Q: What does TASK on r2SCAN geometries give for silicon-doped cubic BN (space group F-43m), 3.12% N-site substitution, 2.7×10²¹ cm⁻³ (ordered neutral dopants, r2SCAN lattice parameters of the pristine host, site symmetry 3m, spin-orbit coupling neglected) (remark: not checked against measurements; another form is close in energy, and other methods may prefer it)?
A: The band velocity relative to the undoped band's, corrected for the dopant array's band folding, valence band, at the level one hole per dopant would reach is 0.81, the spectral weight remaining in the unfolded VB where the Fermi level would lie for one hole per dopant is 66 %, the share of the band on Si in the valence band at the level that one hole per dopant would reach is 1.4 % and the fraction of undoped valence-band states on the atom that the dopant replaces, at E_F for one hole per dopant is 2.7 %.